Computed values

K$_{3}$TaPo$_{4}$ in I-43m
functional: r2SCAN+rVV10
mean K Bader volume: 23.8 Å³
mean Ta Bader volume: 20.6 Å³
mean Po Bader volume: 56.9 Å³

SrAlTaO$_{5}$ in C2/c
functional: DFT-r2SCAN
single-crystal elastic constant C11: 190 GPa
single-crystal elastic constant C12: 75.5 GPa
single-crystal elastic constant C13: 75.6 GPa
single-crystal elastic constant C22: 295 GPa
single-crystal elastic constant C23: 90.6 GPa
single-crystal elastic constant C33: 250 GPa

AgHg$_{6}$F$_{12}$ in R-3
functional: DFT-r2SCAN
average net Bader charge per Ag atom: 0.80 e
average net Bader charge per Hg atom: 1.26 e
average net Bader charge per F atom: -0.70 e

La$_{2}$RuSn$_{4}$ in Amm2
functional: DFT-r2SCAN
ħω_p: 2.78 eV
root mean square (RMS) electron velocity on the Fermi surface: 3.24 ×10⁵ m/s
ρ$_{0}$ × λ: 23.1 ×10⁻¹⁶ Ω m²
lowest free-carrier plasma energy: 1.88 eV
largest principal plasma frequency: 3.57 eV
ρλ product along the best axis: 13.8 ×10⁻¹⁶ Ω m²

Tl2VBr5Cl in I4mm
functional: r2SCAN+U+rVV10
distance between the nearest vanadium and chlorine atoms: 2.24 Å
distance between the nearest vanadium and bromine atoms: 2.41 Å
distance between the nearest thallium and bromine atoms: 3.51 Å

Co$_{8}$Ir in I4/mmm
functional: DFT-r2SCAN
average net Bader charge per Co atom: 0.10 e
average net Bader charge per Ir atom: -0.84 e

KYP2O7 in P21/c
functional: r2SCAN shifted to the HSE06 gap
photon energy at which the direct absorption coefficient reaches 1 μm⁻¹: 7.98 eV
calculated onset energy in excess of the band gap E$_{g}$: 1.08 eV
photon energy at which the direct absorption coefficient reaches 10 μm⁻¹: 8.30 eV
direct-transition absorption coefficient α(589 nm): 0.00 per μm
limiting efficiency of a 0.5-micrometre-thick solar cell based on the direct absorption spectrum: 0.0 %

ZnSbF5 in Cc
functional: DFT-r2SCAN
single-crystal elastic constant C44: 16.0 GPa
single-crystal elastic constant C55: 35.0 GPa
single-crystal elastic constant C66: 8.8 GPa
single-crystal elastic constant C15: -23.6 GPa
single-crystal elastic constant C25: 16.0 GPa
single-crystal elastic constant C35: -10.3 GPa

Sn$_{3}$Ge in P-4m2
functional: DFT-r2SCAN
electronic DOS at the Fermi energy: 0.042 per eV per atom

CaPt3Ga2 in P6/mmm
functional: DFT-r2SCAN
CIELAB lightness: 84
color coordinate a*: 1
b*: -2
CIELAB chroma C*: 2

Ba$_{7}$H$_{12}$F$_{2}$ in P-6
functional: DFT-HSE06
calculated bandgap: 4.41 eV

C$_{13}$H$_{16}$N$_{4}$O$_{4}$S in P-1
functional: r2SCAN+rVV10
CBM effective mass: 26.00 m₀

Hf$_{2}$RhPt$_{5}$ in Pbam
functional: DFT-r2SCAN
electron occupation of the 5d subshell per hafnium atom: 2.9
occupied Hf 5d band center relative to the Fermi level: -3.77 eV
electron occupation of the 4d subshell per rhodium atom: 8.3
occupied Rh 4d band center relative to the Fermi level: -2.57 eV
electron occupation of the 5d subshell per platinum atom: 8.9
occupied Pt 5d band center relative to the Fermi level: -3.74 eV

MnNi2 in Pnma
functional: DFT-r2SCAN
electronic DOS at the Fermi energy: 0.56 per eV per atom

Ba$_{2}$PdIn$_{2}$ in C2/m
functional: DFT-r2SCAN
imaginary dielectric function ε$_{2}$ (interband only) at 0.5 eV: 54
imaginary dielectric function ε$_{2}$ (interband only) at 0.75 eV: 39
imaginary dielectric function ε$_{2}$ (interband only) at 1 eV: 23
imaginary dielectric function ε$_{2}$ (interband only) at 1.25 eV: 20
imaginary dielectric function ε$_{2}$ (interband only) at 1.5 eV: 17
imaginary dielectric function ε$_{2}$ (interband only) at 2 eV: 11

MnSeO4·5H2O in P-1
functional: r2SCAN+U+rVV10
volume: 9.1 Å³ per atom